Simulation summary

Task: estimate the r2SCAN+rVV10 result for the reaction O-H* + Hf(OtBu)4 → O-Hf(OtBu)3* + tBuOH (Hf(OtBu)4 = tetrakis(tert-butoxo)hafnium) at a full inhibitor layer of (dimethylamino)trimethylsilane (bound by SiMe3(NMe2) + H* → SiC3H9* + C2H7N; 2.5 per nm²) on amorphous HfO2 film surface with an areal OH density of 6.7/nm² (A = 1.19 nm² per cell) (remark: not checked against measurements; a surface atom is drawn up, over an unknown barrier; an unconfirmed saddle; one patch of a glass that a learned potential made; the top may be a constrained point on the way into the layer).
Answer: TS energy relative to separated reactants 0.51 eV

Q: What does transition-state theory on rev-vdW-DF2//r2SCAN+rVV10 give for the reaction Ru(EtCp)2 → C14H17Ru* + H* (by C-H scission, on the surface's metal atoms; Ru(EtCp)2 = bis(ethylcyclopentadienyl)ruthenium) at a full inhibitor layer of octylphosphonic acid (bound by OctPO3H2 → PC8H18O3* + ½ H2; 5.0 per nm²) on clean TiN(100) (1.78 nm² supercell, gas pressure 10 Pa) (remark: not checked against measurements; from a constrained structure, not a true saddle; with estimated vibrations)?
A: The log10 of the reaction probability at 250 °C is -34.8.

Q: What does rev-vdW-DF2//r2SCAN+rVV10 give for the reaction Mo(PhEt)2 → Mo(PhEt)* + PhEt (Mo(PhEt)2 = bis(ethylbenzene)molybdenum) on amorphous SiO2 with 4.1 × 10¹⁴ F atoms/cm² (A = 1.45 nm² per cell) (remark: not checked against measurements; a structure isn't fully relaxed; one patch of a glass that a learned potential made; the slab has a lower form)?
A: The overall reaction energy, separated reactants to separated products is 3.14 eV and the reaction energy from the separated reactants to the separated products, with the surface annealed is 2.68 eV.

Q: What does transition-state theory on rev-vdW-DF2//r2SCAN+rVV10 give for the reaction MoO2Br2 → MoO2Br* + Br* at a full inhibitor layer of aniline (bound by aniline → C6H6N* + ½ H2; 2.7 per nm²), less one molecule per cell, on clean (110) facet of W (1.48 nm² supercell, gas pressure 10 Pa) (remark: not checked against measurements; with estimated vibrations)?
A: The Arrhenius E_a of the reaction from the adsorbed state at 400 °C is 0.28 eV, the log10 of the forward rate constant from the adsorbed state (s⁻¹) at 400 °C is 11.1, the log10(k_rev/s⁻¹) at 400 °C is 11.6 and the log10 of the site-normalized forward reaction rate in s⁻¹ at 400 °C, treating the reaction as irreversible is 4.1.

Q: What does optB88-vdW//r2SCAN+rVV10 give for the reaction HfCp2Me2 → Hf(C5H5)2Me* + Me* (HfCp2Me2 = bis(cyclopentadienyl)dimethylhafnium) at a full inhibitor layer of butanethiol (bound by BuSH → C4H9S* + ½ H2; 6.1 per nm²) on clean (111) facet of Cu (A = 1.48 nm² per cell) (remark: not checked against measurements; a product has no bond to the surface, and might desorb; a surface atom is drawn up, over an unknown barrier)?
A: The reaction energy to the adsorbed products, relative to the separated reactants is 1.50 eV.

Task: estimate the rev-vdW-DF2//r2SCAN+rVV10 result for tetrakis(dimethylamido)hafnium adsorbed on a full inhibitor layer of (dimethylamino)dimethyl(octyl)silane (bound by SiMe2(nOct)(NMe2) → SiC12H28N* + ½ H2; 1.9 per nm²), less one molecule per cell, on clean (0001) facet of Ru (A = 1.57 nm² per cell) (remark: not checked against measurements; a better pose may have been missed; the reference layer relaxed to a lower form).
Answer: molecular adsorption energy, E(surface + molecule) − E(surface) − E(molecule) -1.04 eV